## ordered MgS$_{0.25}$Te$_{0.75}$ (space group R3m, rhombohedral)
DFT (PBEsol) results
electron effective mass: 0.22 m₀